Compound & Case & Theory & Remark & Isotropic ¹³C hyperfine coupling a [MHz] & Axial ¹³C hyperfine coupling b (A∥ = a + 2b) [MHz] \\
\hline
3C-silicon carbide & substitutional silver impurity at the silicon site (Ag_Si), 3C polytype, charge -1, spin 1, about C3v symmetry, nucleus: C with 4 Si at 1.87 to 1.90 Å, 2.92 Å from the atom with the most spin, mean of 6 alike & r2SCAN on HSE06 geometries & in a test radical the isotropic part was over 25% off the all-electron value & 9.54 & 2.01 \\